DFT results

| Compound | Space group | System | Functional | Remark | Isotropic component of the ¹⁷⁷Hf hyperfine tensor [MHz] | Axial hyperfine constant b of hafnium-177 with A∥ = a + 2b [MHz] |
|---|---|---|---|---|---|---|
| monoclinic hafnium oxide | P21/c, No. 14 | Al replacing Hf neighboring F replacing O, charge +1, spin 1/2, on the O site with 3 Hf at a mean 2.08 Å, about C1 symmetry, nucleus: Hf with 6 O at 2.02 to 2.23 Å and 1 F at 2.21 Å, 2.19 Å from the atom with the most spin | hybrid DFT (HSE06) | a lower, rearranged state exists; the isotropic part lacks core polarization | -13.3 | 0.91 |